Calculated properties

[r2SCAN on r2SCAN+rVV10 geometries] a free-standing (011) film of 8 cation layers cut from polar orthorhombic (Pca21) Hf0.5Zr0.5O2, polar axis c, Hf and Zr in alternate planes, with 1 × (O replaced by NH) on each face per 37 Å² cell (remark: not checked against measurements; it may have no barrier to the lower form; sensitive to the arrangement of H; only metastable): vacuum level on the side the polarization points toward minus that on the opposite side = -1.13 eV